Simulation summary

Rh(C$_{2}$H$_{4}$)$_{2}$(acac)/N$_{2}$O thermal ALD process for Rh on Rh(111), doses: 10 Pa for 2 s then 100 Pa for 10 s, with 5 s purges, acac: acetylacetonate by a mean-field microkinetic model on r2SCAN+rVV10//rev-vdW-DF2 (worse than guessing on published processes) (remark: this model missed its lab check; the model has no sink for the precursor's carbon, so any that stays limits growth; the slab's lower magnetic state isn't used; self-limited growth, with solid C favoured; not yet steady) → net Rh deposition per ALD cycle at 200 °C 0.35 atoms/nm²